compound	symmetry	case	theory	E_vac − E_VBM [eV]
SrLa2Cu2O7 (110)	I4mm, tetragonal	-	r2SCAN	5.46
Fe(NO3)2 (10-1)	P21/c, monoclinic	-	r2SCAN+U+rVV10	6.98
PbHfO4 (010)	Cmmm, orthorhombic	-	r2SCAN+rVV10	7.56
TlCd2O2(BO3)	P2/m, monoclinic	(111) slab	r2SCAN	5.81
KTlIn2Se4 (110)	P4/mcc, tetragonal	-	r2SCAN+rVV10	4.43
CaO2 (10-1)	C2/c, monoclinic	-	r2SCAN+rVV10	5.09
BaPbO2 (001)	C2/c, monoclinic	-	r2SCAN	3.25
MgSe (0001)	P63/mmc, hexagonal	-	r2SCAN	5.85